Calculated properties

We ran PBEsol+D3 on a (11-20)-cut slab of B2NP (slab thickness of about 7 Å, indexed in the ordered cell, P atoms nearest the surface replaced with Sb) and found that its valence band maximum below the vacuum level is 4.40 eV.
When a two-dimensional crystal of ordered InSe0.5S0.5 [R3m] (3 ML) is calculated with r2SCAN+D4 (remark: doubtful), the electron affinity (EA) is 4.66 eV.
When the (010) surface of In2Pd [I4/mmm] (t_film = 3.7 Å) is calculated with optB88-vdW, the specific surface energy is 0.71 J m⁻².
When Bi2K [I41/amd] (+3.6% biaxial strain in the (001) plane) is calculated with GGA-PBEsol, the cell length a is 6.922 Å and the c-axis length is 9.088 Å.
When the (110) surface of NaCl-type KH (t_film = 15.9 Å) is calculated with LAK, the electron affinity (EA) is 0.60 eV.
When InGa5PSb5 [Pmm2] is calculated with SevenNet-l3i5 (machine-learned potential), the G_Hill is 19.04 GPa and the E_VRH is 48.59 GPa.
When the (100) surface of InNi2Zr2 [P4/mbm] (t_film = 7.1 Å) is calculated with GGA-PBEsol, the specific surface energy is 2.12 J m⁻².
When In2Sc6CN [Fm-3m] is calculated with GGA-PBE, the cell length a is 9.020 Å.
We ran r²SCAN on a N substitutional on O (site 1 of 2) in Mg3TeO6 [R-3] (1 out of 24) (remark: doubtful: it includes the strain energy of another functional's geometry) and found that its substitution energy is 5.37 eV.
We ran GGA-PBE on the (010) surface of Ga8HfNa [C2/m] (t_film = 9.0 Å) (remark: doubtful: it includes the strain energy of another functional's geometry) and found that its specific surface energy is 0.47 J m⁻².
When Hg substituting for Al in ScIn2AlN4 [P-42m] (1 in 4) is calculated with r²SCAN, the calculated maximum bandgap in the neighbourhood of the Fermi energy is 1.063 eV and the calculated energy gap between occupied and unoccupied states is 0.000 eV.
We ran non-SCC DFTB (tight binding) on the (010) surface of CSi2N4 [P21/m] (t_film = 4.1 Å) and found that its specific surface energy is 0.97 J m⁻².
When a neutral Si vacancy (site 5 of 7) in Si7CGe6 [P1] (28-atom supercell, referenced to the pure elements) is calculated with PET-MAD-S 1.6 (machine-learned potential), the formation energy E_f is 2.45 eV.
We ran GGA-PBE on the (11-20) surface of Cd4As2S [P3m1] (t_film = 4.4 Å) (remark: doubtful: it includes the strain energy of another functional's geometry) and found that its specific surface energy is 0.19 J m⁻².
When the (100) surface of LaNi2P2 [I4/mmm] (4.0 Å film) is calculated with GGA-PBEsol, the E_vac − EF is 3.54 eV.
We ran GGA-PBEsol on HfTiBN [R3m] and found that its formation energy per atom is -1.23 eV per atom.